Within r²SCAN+rVV10, a tetragonal P4mm PbTiO3(001) ferroelectric capacitor with Pt(001) electrodes under short-circuit boundary conditions (16 cation planes thick, ending in TiO2 below and PbO above, fcc Pt strained to fit the film, abrupt single-domain model, polarized toward the top interface, at the interface that the polarization points away from) (remark: not checked against measurements) is found to have a distance from the film's outermost cations to the electrode's first plane of 2.36 Å, a buckling of the electrode's first plane of 0.01 Å, a Bader charge of the nearer half of the electrode of 1.63 e/nm², a mean Bader charge of the film's outermost O of -1.09 e and a greatest height of the film's O beyond its outermost cations of 0.30 Å.